Calculated properties

Within HSE06 hybrid DFT, rhenium incorporated on the gallium sublattice (Re_Ga) in InGaZnO4 (indium gallium zinc oxide) (space group P2/m) (with its cations ordered, net spin 2 μB at charge +2 and 3 μB at charge +1) (remark: from an extrapolated curve; such barriers missed their lab check, and real ones can be far lower) is found to have a classical barrier to electron trapping by the defect in charge state +2, from configuration-coordinate curves of 0.26 eV, an electron capture barrier from Marcus theory (initial charge state +2) of 0.25 eV, a hole capture barrier E_b (classical, CCD, initial charge state q = +1) of 0.42 eV and a Marcus barrier height for hole trapping at the defect with charge +1 of 0.34 eV.